First-principles data

Formula	Symmetry	Method	Electronic DOS in a window of about ±0.2 eV centered on the Fermi energy [states/eV per atom]	Average electron speed at the Fermi level [10⁵ m/s]	ħω_p (directional average) [eV]	Free-carrier plasma energy in the ab plane [eV]	c-axis Drude plasma frequency [eV]	Direction-averaged resistivity scaling figure of merit (ρ$_{0λ}$) [10⁻¹⁶ Ω m²]
AgAl	P3m1, trigonal	r²SCAN	0.245	8.917	6.651	6.824	6.290	12.41